Q: What does mBEEF give for Hf2Se3Te in Pm (remark: doubtful: it includes the strain energy of another functional's geometry)?
A: The heat of formation is -1.26 eV atom⁻¹.

Q: What does DFT-PBEsol give for the InB2P2As (11-20) surface in P3m1 (7.0 Å thin film)?
A: The γ_surf is 0.53 J/m².

Task: estimate the DFT (r2SCAN) result for Pd substituting for Cu (site 2 of 5) in Co3Ni2Cu5 in P3m1 (5% Pd) (remark: doubtful: differences from other cells or methods may come from unequal k-meshes, smearings or other settings).
Answer: spin polarisation in the vicinity of the Fermi level -52.91 % and total spin magnetic moment of the cell 26.64 μ_B

Q: What does OFR2 give for VMoNi8 in P4/m?
A: The heat of formation is -0.13 eV atom⁻¹.